We ran r2SCAN ΔSCF on r2SCAN+rVV10 geometries on a surface Cu atom (bonded to 9 Cu, and to N of the adsorbate; 0.2 Å above the adsorbate-free surface's top heavy atom) beside intact adsorbed HNMe2 on bare Cu(111) slab (at a coverage of 1.14/nm²) (remark: its lab check passed, but had no case like this) and found that its Cu 2p3/2 binding energy (referenced to the Fermi level, calibrated to one measured line) is 932.48 eV, its XPS chemical shift of Cu 2p3/2 from the substrate component is -0.33 eV, its initial-state component of the Cu 2p3/2 binding energy shift with respect to the substrate line is -0.23 eV and its screening component of the substrate-referenced copper 2p3/2 binding-energy shift is -0.10 eV.